Relaxed structures from a DFT study of Mg on Al's site next to Y on Al's site in Al2O3 (R-3c)

They can include metastable forms, forms that only their symmetry keeps from distorting, and reference structures, such as a clean host or a free molecule. Many lattices were held, and may come from another functional. Learned potentials proposed many of the starting structures, and made any amorphous part.

A supercell with the defect (74 Al, 1 Mg, 114 O and 1 Y atoms, charge +2, net moment 3 μB), relaxed in HSE06:
190
Lattice="4.7596 10.9917 -4.3321 7.1393 -9.6178 -4.3321 -11.8989 -1.374 -4.3321" pbc="T T T"
Al 0.015 -0.033 -11.115
Al 0.003 -2.767 -10.618
Al -2.377 1.364 -10.631
Al 2.395 1.37 -10.589
O -3.133 -5.408 -9.756
O -0.926 -4.132 -9.756
O -3.112 -2.911 -9.804
O -0.683 -1.268 -9.777
O 4.045 -1.263 -9.754
O -3.218 -0.044 -9.795
O 1.478 -0.008 -9.757
O 6.224 -0.001 -9.757
O -3.081 2.867 -9.779
O -0.899 4.099 -9.758
O 1.644 -2.849 -9.74
O -0.745 1.253 -9.702
O 4.04 1.259 -9.747
O 1.658 2.837 -9.738
O -3.126 5.381 -9.728
Al -2.325 -1.457 -9.055
Al -4.761 2.804 -8.994
Al -4.789 -5.526 -8.909
Al -0.017 -5.496 -8.893
Al 2.417 -1.381 -8.905
Al 7.138 -1.375 -8.91
Al 4.762 2.745 -8.9
Al 0.044 2.754 -8.877
Al -2.388 6.889 -8.891
Al -2.428 -4.212 -8.482
Al 0.121 0.011 -8.465
Al -2.26 4.146 -8.486
Al -4.76 -8.26 -8.431
Al 2.378 -4.112 -8.395
Al 4.773 0.006 -8.419
Al 9.51 -0.003 -8.432
Al 2.398 4.108 -8.418
Al -4.758 8.256 -8.436
Y -4.672 -0.015 -8.057
O -1.567 -2.688 -7.755
O -1.634 0.102 -7.761
O -3.988 4.225 -7.788
O -3.851 -9.628 -7.568
O -6.403 -8.377 -7.588
O -1.668 -8.36 -7.567
O -4.039 -6.788 -7.579
O 0.726 -6.758 -7.605
O -6.233 -5.513 -7.575
O -1.468 -5.507 -7.586
O 3.289 -5.478 -7.564
O -4.034 -4.305 -7.584
O 0.714 -4.224 -7.583
O 5.484 -4.23 -7.579
O -6.372 -2.62 -7.59
O 3.109 -2.632 -7.584
O 7.86 -2.641 -7.597
O -3.507 -1.72 -7.561
O 0.925 -1.373 -7.587
O 5.676 -1.385 -7.593
O 10.446 -1.375 -7.591
O -6.677 -0.097 -7.553
O 3.115 -0.116 -7.584
O 7.866 -0.116 -7.585
O 0.756 1.492 -7.58
O 5.494 1.488 -7.576
O 10.267 1.478 -7.599
O 3.314 2.748 -7.579
O 8.068 2.732 -7.584
O -6.197 2.769 -7.559
O -1.407 2.816 -7.565
O 0.755 4.012 -7.567
O 5.485 4.018 -7.587
O -6.402 5.608 -7.578
O -1.632 5.62 -7.584
O 3.116 5.601 -7.58
O -3.829 6.895 -7.577
O -6.401 8.116 -7.598
O -1.638 8.146 -7.598
O -4.034 9.728 -7.574
O -3.911 1.914 -7.523
O 0.927 6.838 -7.527
Al -7.148 -6.9 -6.782
Al 9.507 -2.753 -6.782
Al -2.389 -6.882 -6.729
Al 2.365 -6.858 -6.725
Al -4.742 -2.875 -6.682
Al 4.758 -2.752 -6.736
Al 0.061 -2.737 -6.678
Al -7.236 1.41 -6.715
Al 2.406 1.376 -6.732
Al 7.133 1.361 -6.705
Al 0.008 5.489 -6.713
Al 4.757 5.498 -6.744
Al -4.774 5.59 -6.694
Al -2.381 9.617 -6.735
Al -2.338 1.569 -6.641
Al -4.752 -5.538 -6.261
Al -0.014 -5.496 -6.251
Al -7.189 -1.371 -6.263
Al 2.393 -1.364 -6.25
Al 7.115 -1.391 -6.28
Al -9.56 2.742 -6.259
Al 4.769 2.757 -6.258
Al -2.359 6.876 -6.254
Al 7.126 6.884 -6.284
Al 2.374 -9.612 -6.242
Al 4.75 -5.499 -6.243
Al 0.05 2.778 -6.239
Al 2.374 6.865 -6.24
Al -4.836 2.733 -6.124
Mg -2.43 -1.405 -5.902
O -5.442 -1.442 -5.527
O -3.215 0.292 -5.503
O 4.028 -9.732 -5.431
O 1.644 -8.131 -5.416
O 6.401 -8.144 -5.431
O -0.92 -6.874 -5.418
O 3.828 -6.873 -5.411
O -3.109 -5.648 -5.406
O 1.639 -5.609 -5.421
O 6.396 -5.624 -5.409
O -5.532 -4.056 -5.42
O -0.74 -3.995 -5.431
O 4.034 -4.015 -5.411
O 1.493 -2.76 -5.416
O 6.213 -2.764 -5.415
O -8.064 -2.746 -5.413
O -10.258 -1.488 -5.406
O -0.606 -1.478 -5.427
O 4.03 -1.498 -5.416
O -7.902 0.114 -5.378
O 1.659 0.122 -5.422
O 6.385 0.078 -5.44
O -5.715 1.338 -5.439
O -10.458 1.362 -5.409
O -0.927 1.398 -5.425
O 3.833 1.378 -5.425
O -7.889 2.641 -5.412
O 1.664 2.639 -5.406
O -3.128 2.747 -5.372
O 6.431 2.69 -5.443
O -0.721 4.242 -5.403
O 4.04 4.236 -5.402
O -5.485 4.257 -5.428
O -3.311 5.514 -5.424
O 1.465 5.489 -5.396
O 6.207 5.524 -5.432
O -0.729 6.757 -5.412
O 4.029 6.761 -5.415
O 1.649 8.36 -5.42
O 6.413 8.354 -5.421
O 3.831 9.62 -5.428
O -3.393 -2.923 -5.331
Al 4.755 -8.253 -4.592
Al 2.388 -4.135 -4.581
Al -9.54 -0.007 -4.564
Al 0.021 0.012 -4.57
Al 4.726 -0.009 -4.599
Al 2.382 4.123 -4.567
Al 4.759 8.249 -4.594
Al -2.376 -4.18 -4.542
Al -4.788 0 -4.54
Al -2.369 4.177 -4.541
Al 2.374 -6.886 -4.088
Al -4.737 -2.805 -4.053
Al 0.008 -2.741 -4.075
Al 4.765 -2.746 -4.09
Al -7.178 1.36 -4.071
Al -2.406 1.409 -4.053
Al 2.377 1.366 -4.086
Al 0.004 5.495 -4.084
Al 4.752 5.5 -4.089
O 3.101 -5.392 -3.253
O 0.921 -4.12 -3.258
O -1.654 -2.857 -3.261
O -4.021 -1.259 -3.292
O -6.22 -0.005 -3.257
O -1.489 -0.008 -3.3
O 3.249 -0.049 -3.263
O 0.713 1.259 -3.257
O 3.118 -2.87 -3.238
O 0.717 -1.261 -3.233
O -4.053 1.274 -3.245
O -1.661 2.869 -3.237
O 3.061 2.874 -3.24
O 0.905 4.122 -3.239
O 3.107 5.382 -3.246
Al -2.38 -1.378 -2.405
Al 2.361 -1.388 -2.409
Al -0.012 2.743 -2.407
Al 0.001 -0.004 -1.928
